Calculations on a Ga atom (bonded to 5 O at 1.86 to 2.03 Å) in amorphous phase of In-Ga-Zn-O with 2:3:1 cation stoichiometry (quenched sample no. 3, free of defects) with HSE06 on r2SCAN geometries (remark: such values missed their lab check; a learned potential made the glass) yield a quadrupole coupling C_Q of ⁷¹Ga of -12.2 MHz.
Calculations on an N atom (in C4H12NSi; bonded to H, C and Si, and to Ti of the surface) of the adsorbed product of the step SiH2(NHtBu)2 → SiH2(NHtBu)* + NHtBu* on pristine TiN(100) (areal coverage of 0.86 per square nanometer) with r2SCAN+rVV10 (remark: the program warned about the relaxation's electronic state; the product may have lower forms) yield a bond length N-H of 1.02 Å, a bond length N-C of 1.49 Å, a bond length N-Si of 1.76 Å, a bond length N-Ti (to the surface) of 2.39 Å and a height above the adsorbate-free surface's top heavy atom of 2.2 Å.
With HSE06 on r2SCAN geometries, we obtain for an H atom (neighbours Ga at 1.68 Å (which has 4 O), In at 2.02 Å (5 O); nearest O at 2.60 and 2.85 Å) at an O vacancy holding one H (charge 0; as H on metal; the missing O was bonded to 1 In, 1 Ga and 1 Zn; nearest metals In at 1.9 Å, Ga at 1.9 Å, Zn at 2.3 Å, Ga at 3.5 Å and Ga at 3.7 Å) in amorphous phase of In-Ga-Zn-O with 1:4:1 cation stoichiometry (remark: a learned potential made the glass; it may ionize in a larger cell; this form is never the stable one in HSE06) a net s spin on the atom (in its PAW sphere) of 0.012 electrons.
With r2SCAN + transition-state theory, we obtain for O-site vacancy in amorphous quaternary In–Ga–Zn–O, In:Ga:Zn = 3:1:2 (simulation cell of 168 atoms, sample ID 4) (remark: a learned potential made the glass; not checked against measurements; corrected for the glass's own relaxation) a log10 of the defect's diffusivity in cm²/s (charge +2, at 100 °C) of -20.9.
With r2SCAN on r2SCAN+rVV10 geometries, we obtain for the adsorbed product of the step O-H* + Ta(NMe2)5 → O-Ta(NMe2)4* + HNMe2 on hydroxylated (010) surface of β-Ga$_2$O$_3$ with OH densities of 5.8 nm⁻² (terminal) and 5.8 nm⁻² (bridging) (areal coverage of 0.73 per square nanometer) (remark: the product may have lower forms) a shift of the vacuum level by the adsorbate (relative to the adsorbate-free surface) of -0.20 eV.
Calculations on one impact of a neutral 25 eV Ar atom on amorphous HfO$_2$ surface with 6.7 OH per square nanometre (perpendicular impact, aimed 1.81 Å laterally from a H atom lying 0.8 Å beneath the top and 1.95 Å from an O atom 1.2 Å beneath the top, 0 K slab) with r2SCAN molecular dynamics (remark: not checked against measurements; the total energy wasn't well conserved; one trajectory, not a mean; a learned potential made the glass) yield a kinetic energy of the reflected Ar of 10.93 eV and a share of its energy that the reflected Ar keeps of 43.7 %.
Calculations on the S$_{As}$-Ga$_{As}$ complex in zinc-blende GaAs (charge +1, spin 1, about Cs symmetry, nucleus: Ga with 3 As at 2.44 to 2.47 Å and 1 Ga at 2.52 Å, 2.52 Å from the atom with the most spin) with PBEsol on HSE06 geometries (remark: the ground state is unsure) yield a net spin on the atom (in its Voronoi cell) of 0.125 electrons.
Calculations on a C atom (bonded to H and 2 N; C-N 1.32 to 1.34 Å) of intact adsorbed 1,2,4-triazole on bare (0001)-oriented cobalt surface (areal coverage of 1.19 per square nanometer) with r2SCAN+rVV10 yield a bond length C-H of 1.08 Å and a height above the adsorbate-free surface's top heavy atom of 4.2 Å.